Task: estimate the r2SCAN+D3(BJ)-ATM result for the K₂AuAgO₄(010) surface (Amm2) (thickness t = 10.7 Å).
Answer: ionization energy 4.1 eV

Q: What does PBEsol give for the Y₂SSe₂(010) surface (Immm) (thickness t = 11.2 Å)?
A: The ionization energy is 5.5 eV.

Q: What does HSE06 give for the TlPS₃(110) surface (Immm) (thickness t = 10.2 Å)?
A: The ionization energy is 6.3 eV.

Q: What does r2SCAN+rVV10 give for the Zr₂N₂O(100) surface (I4/mmm) (thickness t = 10.0 Å)?
A: The ionization energy is 4.8 eV.

Task: estimate the PBEsol result for the CaAuAs(112̄0) surface (P6₃mc) (thickness t = 8.8 Å).
Answer: ionization energy 4.2 eV

Task: estimate the r2SCAN+rVV10 result for a two-dimensional crystal of CaO₄Cl₂.
Answer: ionization energy 5.1 eV

Task: estimate the HSE06 result for the (111) surface of Cs2UBr6 (Fm-3m) (19.1 Å film).
Answer: ionization energy 6.2 eV

Task: estimate the PBEsol result for the Pb₃SSeTe(010) surface (P2₁/m) (thickness t = 8.7 Å).
Answer: ionization energy 4.8 eV

Task: estimate the HSE06 result for the Ce₂N₂Se(112̄0) surface (P3̄m1) (thickness t = 5.8 Å).
Answer: ionization energy 4.6 eV

Q: What does optPBE-vdW give for the ordered In₀.₆Ga₀.₄Sb(100) surface (I4̄m2) (thickness t = 9.0 Å)?
A: The ionization energy is 4.7 eV.

Q: What does PBEsol give for the (100) surface of Mg3Hf2TiN6 (C2/m) (13.2 Å film)?
A: The ionization energy is 4.0 eV.

Task: estimate the PBEsol result for the MgCdSSe(010) surface (Cm) (thickness t = 8.3 Å).
Answer: ionization energy 6.2 eV

Q: What does LDA give for a two-dimensional crystal of Cu₂CrSe₄ (P4̄2m) (2-layer)?
A: The ionization energy is 5.1 eV.

Task: estimate the HSE06 result for the RbHgSbSe₃(001) surface (P2₁/c) (thickness t = 4.2 Å).
Answer: ionization energy 5.1 eV

Task: estimate the HSE06 result for the (101) surface of BeAg2I4 (I-42m) (16.7 Å film).
Answer: ionization energy 6.8 eV

Q: What does TASK give for S substituting for Se (site 2 of 5) in a sheet of W2Mo3Se10 (1 in 20) (remark: doubtful)?
A: The ionization energy is 5.4 eV.

Q: What does TM give for the Ge₅Si(101̄1) surface (P6̄2m) (hydrogen-terminated film, 8.8 Å thick)?
A: The ionization energy is 4.7 eV.

Q: What does r2SCAN+D3(BJ)-ATM give for Hg_Cu in a sheet of CuC₄N₂H₄Cl₂ (1 out of 4)?
A: The ionization energy is 5.9 eV.

Q: What does r2SCAN+D3(BJ) give for a two-dimensional crystal of Mo₂S₂SeTe (C2/m) (1-layer slab) (remark: doubtful)?
A: The ionization energy is 5.2 eV.

Task: estimate the HSE06 result for the (001) face of tolovkite (IrSbS) (P2₁3) (thickness t = 9.0 Å).
Answer: ionization energy 5.2 eV

Task: estimate the LDA result for the CsAlTe₂(100) surface (I4/mcm) (thickness t = 13.5 Å).
Answer: ionization energy 5.4 eV

Task: estimate the r2SCAN+rVV10 result for the (11-20) surface of PbSnSSe (R3m) (4.2 Å film) (remark: doubtful: the cells may differ in a second way, such as a distortion that only some of them made, so their differences needn't come from the stated change).
Answer: ionization energy 4.8 eV

Q: What does HSEsol+SOC give for the LuBiO₄(010) surface (C2/c) (thickness t = 10.9 Å)?
A: The ionization energy is 8.3 eV.

Q: What does r2SCAN+rVV10+SOC give for a two-dimensional crystal of Li₂TeI₆ (R3̄) (2-layer)?
A: The ionization energy is 6.4 eV.